Simulation summary

Q: What does r2SCAN+rVV10 give for the band of the O-H stretch of OH bonded to Hf and Si (one mode per cell) at the reacting site before the step Hf-O-H* + Zr(NMe2)4 → Hf-O-Zr(NMe2)3* + HNMe2 (earlier: HfCl4 binds at O-H and loses Cl as HCl, then H2O replaces the grafted group's Cl with OH, releasing HCl (three times)) on OH-terminated α-cristobalite SiO₂(101) with 4.9 single Si-OH groups per nm² (1.6 nm² surface cell) (remark: such values missed their lab check in r2SCAN+rVV10)?
A: The harmonic wavenumber is 3693 cm⁻¹, the band position with Morse anharmonic correction is 3501 cm⁻¹ and the harmonic band position after H → D exchange is 2688 cm⁻¹.